Simulation summary

crystal, space group, case, theory, remark, result
β-Ga2O3, C2/m, Be on Ga's site next to C on O's site, hybrid DFT (HSE06), Be_Ga–C_O(+5) has rearranged away from the named sites; Be_Ga–C_O(+5) may not be converged, binding energy E_b for Be_Ga^• + C_O^•••• -> (Be_Ga-C_O)^••••• (isolated defects minus complex) 4.95 eV
ferroelectric orthorhombic HfO2, -, defect pair of tantalum on the hafnium site and yttrium on the hafnium site (TaHf–YHf), DFT (r2SCAN), some electrons of Ta_Hf–Y_Hf(-5) may be the host's own; Ta_Hf–Y_Hf(-5) may not be converged; some electrons of Ta_Hf(-4) may be the host's own, binding energy E_b for Ta_Hf′′′′ + Y_Hf′ -> (Ta_Hf-Y_Hf)′′′′′ (isolated defects minus complex) -0.40 eV
β-Si3N4, P63/m, Mg on Si's site next to O on N's site, hybrid DFT (HSE06), -, binding energy E_b for Fermi level at the valence band maximum (isolated defects minus complex) 1.24 eV; binding energy E_b for Fermi level in the middle of the gap (isolated defects minus complex) 2.61 eV
CuAu-type InGaAs2, -, "defect pair of carbon on the arsenic site and silicon on the indium site (CAs–SiIn), long-range-ordered alloy", hybrid DFT (HSE06), C_As–Si_In(0) can rearrange into a lower defect, binding energy E_b for Fermi level at the valence band maximum (isolated defects minus complex) 0.36 eV; binding energy E_b for Fermi level in the middle of the gap (isolated defects minus complex) 0.36 eV; binding energy E_b for Fermi level at the conduction band minimum (isolated defects minus complex) 0.36 eV; binding energy E_b for neutral pair from neutral constituents (isolated defects minus complex) 0.99 eV